{"formula": "ZrTaW2C4(010) slab", "sg": "P2_1/m", "case": "7.8 Å thick film", "xc": "PET-OMAD-S (machine-learned potential)", "surface energy σ [J m⁻²]": 3.04}
{"formula": "Ba2AuCuAs2", "sg": "P-6m2", "case": "(11-20) surface, 4.4 Å film", "xc": "SG4", "remark": "doubtful: it includes the strain energy of another functional's geometry", "surface energy σ [J m⁻²]": 0.69}
{"formula": "MgS2(11-20) slab", "sg": "R-3m", "case": "9.8 Å thick film", "xc": "WC", "remark": "doubtful: it includes the strain energy of another functional's geometry", "surface energy σ [J m⁻²]": 0.64}
{"formula": "CaMgS2", "sg": "Cmcm", "case": "(001) surface, 16.4 Å film", "xc": "rev-vdW-DF2", "remark": "doubtful: it includes the strain energy of another functional's geometry", "surface energy σ [J m⁻²]": 0.48}
{"formula": "Ta4VMo", "sg": "P4/mmm", "case": "(110) surface, 9.0 Å film", "xc": "DFT (PBEsol)", "surface energy σ [J m⁻²]": 2.68}
{"formula": "Nb5V(110) slab", "sg": "C2/m", "case": "9.2 Å thick film", "xc": "hybrid DFT (HSE06)", "remark": "doubtful: it includes the strain energy of another functional's geometry", "surface energy σ [J m⁻²]": 2.47}
{"formula": "MgGa5(100) slab", "sg": "C2/m", "case": "9.1 Å thick film", "xc": "DFT-LDA", "remark": "doubtful: it includes the strain energy of another functional's geometry", "surface energy σ [J m⁻²]": 0.71}
{"formula": "Ga5N2As2Sb(11-20) slab", "sg": "R3m", "case": "5.6 Å thick film", "xc": "WC", "remark": "doubtful: it includes the strain energy of another functional's geometry", "surface energy σ [J m⁻²]": 0.40}